First-principles data

Calculations on the (10-12) facet of calcium magnesium arsenide (CaMg2As2) (P-3m1, trigonal) (outermost layer As, subsurface Mg) with r²SCAN yield a tensile surface stress averaged over directions of 0.1 N/m.